Calculated properties

We ran SevenNet-0 (machine-learned potential) on CaRu2Al3 [P4/mmm] and found that its formation energy is -0.53 eV/atom.
When TiNbCN [P-3m1] is calculated with HSE06 (remark: doubtful: it includes the strain energy of another functional's geometry), the formation energy is -0.97 eV/atom.
We ran PBEsol on LiScSTe [Cc] and found that its bulk modulus is 31 GPa.
When ZrMn2O6 [P-31m] (pressurized to 2.5 GPa) is calculated with PBEsol (remark: not the ground state; without LO-TO splitting), the highest zone-center phonon is 765 cm-1.
We ran HSE06 on CsK2Sb [Fm-3m] (-3% biaxial strain in the (001) plane, other dimensions held) and found that its calculated smallest direct gap is 1.853 eV. In experiments on CsK2Sb (cubic, AlCu2Mn type, Fm-3m), the band gap is 1.0 eV (p-type).
When rock-salt BaTe [Fm-3m] is calculated with PBEsol, the shear modulus (Hill average) is 17.88 GPa, the Young's modulus (Hill average) is 45.27 GPa, the elastic constant C11 is 78.77 GPa, the elastic constant C12 is 8.98 GPa, the elastic constant C44 is 11.03 GPa and the Poisson's ratio (Hill average) is 0.266.
We ran PET-OMat-S (machine-learned potential) on Sc2MnRu2Sn [C2/m] and found that its volume is 16.8 Å³/atom.
When Ti3Zn2In [P4/mmm] is calculated with r2SCAN, the volume is 16.4 Å³/atom.
We ran HSE12 on KNa2As [Fm-3m] and found that its electron effective mass is 0.12 m_e.
When BeMg3SeTe2S [Cm] is calculated with r²SCAN+D3(BJ) (remark: doubtful: it includes the strain energy of another functional's geometry), the energy of mixing from BeMg3SeTe3 and BeMg3SeS3 in the Cm structure is 88.94 meV/atom.
When Co2B (dicobalt boride) [C2/m] is calculated with SevenNet-0 (machine-learned potential), the formation energy is -0.29 eV/atom.
When MgTi2C [R-3m] is calculated with r2SCAN, the density of states within about 0.2 eV of the Fermi level is 0.522 states/eV per atom, the mean Fermi velocity is 2.907 10⁵ m/s, the Drude plasma energy (mean over directions) is 3.051 eV, the Drude plasma energy (along c) is 2.572 eV, the resistivity times mean free path, ρλ (mean over directions) is 17.68 10⁻¹⁶ Ω m² and the resistivity times mean free path, ρλ (in the basal plane) is 15.35 10⁻¹⁶ Ω m².
We ran PBEsol on LaGdGa2Al6 [Amm2] and found that its magnetic moment is 0.69 μB/atom.
We ran PBEsol on YScSbAsO8 [I-4m2] (remark: doubtful) and found that its hole mass (harmonic mean over directions) is 1.693 m_e.
We ran MACE-MPA-0+D3(BJ) (machine-learned potential) on In2Al5P3As4 [R3m] (-3% uniaxial strain along [0001]) and found that its energy relative to the unstrained cell is 8.054 meV/atom and its uniaxial stress, positive in tension is -3.661 GPa.
We ran N12-SX on MgHg2Zn3Te6 [P3m1] and found that its calculated smallest direct gap is 1.083 eV.